Simulation summary

When W4SiSe7 (Cm, monoclinic) (far pair) is calculated with rMS-RPBEl (remark: doubtful: the moment doesn't fit the electron count, so bands are partly filled on this k-mesh), the net spin moment of the cell is 1.34 μB and the largest spin moment on one atom is 0.156 μB.

When a Cr dopant on a S site in orthorhombic indium(II) sulfide (1 in 16) is calculated with PBEsol, the net spin moment of the cell is 4 μB and the largest spin moment on one atom is 3.402 μB.

We ran HSEsol on a Mn dopant on a Ni site in MgRh2NiN (P4/mmm, tetragonal) (1 in 6) and found that its net spin moment of the cell is 2.044 μB and its largest spin moment on one atom is 3.324 μB.

When Mg substituting for Sc in ScGaAlN3 (Cmc21) (1 in 4) is calculated with vdW-DF-cx (remark: doubtful: the moment doesn't fit the electron count, so bands are partly filled on this k-mesh), the net spin moment of the cell is 0.771 μB and the largest spin moment on one atom is 0.147 μB.

We ran SOGGA on a neutral missing As atom (site 3 of 5) in InAl7P3As5 (Cm, monoclinic) (48-atom cell) and found that its net spin moment of the cell is 0.998 μB and its largest spin moment on one atom is 0.047 μB.

We ran r2SCAN+rVV10 on a neutral missing O atom in double perovskite Ba2ZnReO6 (40-atom cell) and found that its net spin moment of the cell is 6 μB and its largest spin moment on one atom is 1.113 μB.

When Cd substituting for In (site 1 of 2) in ZnIn2GeO6 (R3) (1 in 8) is calculated with PBEsol, the net spin moment of the cell is 1 μB and the largest spin moment on one atom is 0.103 μB.

We ran r2SCAN+rVV10 on a Re dopant on a Ta site in ZnTa2O6 (zinc tantalate) (P42/mnm, tetragonal) (1 in 8) and found that its net spin moment of the cell is 2 μB and its largest spin moment on one atom is 1.074 μB.

When a neutral V vacancy in Sc2TiVO6 (R3) (40-atom cell) is calculated with mTASK (remark: not the ground state), the net spin moment of the cell is 7 μB and the largest spin moment on one atom is 2.212 μB.

We ran r2SCAN+D3(BJ) on Ba substituting for Nb in Cu3Nb2O8 (P-1) (1 in 4) (remark: not the ground state) and found that its net spin moment of the cell is 3 μB and its largest spin moment on one atom is 0.712 μB.

When Br substituting for Cl in Tl2ReCl6 (Fm-3m) (1 in 24) is calculated with r²SCAN (remark: not the ground state), the net spin moment of the cell is 12 μB and the largest spin moment on one atom is 2.037 μB.

When a N dopant on an O site in CaOF (C2/m, monoclinic) (1 in 8) is calculated with r2SCAN+D4, the net spin moment of the cell is 1 μB and the largest spin moment on one atom is 0.393 μB.